| formula | space group | case | theory | remark | result |
|---|---|---|---|---|---|
| GaN | - | point defect Ir(i), charge 0, spin 1/2, about Cs symmetry, nucleus: N with 4 Ga at 1.91 to 2.06 Å and 1 Ir at 2.44 Å, 2.44 Å from the atom with the most spin | r2SCAN on HSE06 geometries | in a test radical the isotropic part was over 25% off the all-electron value | ¹⁴N Fermi contact hyperfine constant 4.33 MHz; ¹⁴N anisotropic hyperfine constant b (A∥ = a + 2b) 2.75 MHz |
| AlN | - | Y(Al)-Li(Al), charge -1, spin 1/2, about Cs symmetry, nucleus: N with 3 Al at 1.82 to 1.84 Å and 1 Li at 1.95 Å, 3.08 Å from the atom with the most spin, mean of 2 alike | r2SCAN on HSE06 geometries | in a test radical the isotropic part was over 25% off the all-electron value | ¹⁴N Fermi contact hyperfine constant 7.63 MHz; ¹⁴N anisotropic hyperfine constant b (A∥ = a + 2b) 4.25 MHz |
| h-BN | P6_3/mmc, no. 194 | point defect Mg(B), at the measured lattice, charge 0, spin 1/2, about C1 symmetry, nucleus: N with 3 B at 1.44 to 1.45 Å, 2.4 Å from the atom with the most spin, mean of 2 alike | DD-PBE0 on HSE06 geometries | - | ¹⁴N Fermi contact hyperfine constant 9.01 MHz; ¹⁴N anisotropic hyperfine constant b (A∥ = a + 2b) 2.50 MHz; Voronoi spin population of the atom 0.039 electrons |